r²SCAN+U predicts that VB₂O₄ (C2/c, no. 15) has a magnetic moment of 0.00 μB per atom.
r2SCAN meta-GGA predicts that KNaEuTaO5 (P4/nmm) has a magnetic moment of 0.00 μB per atom.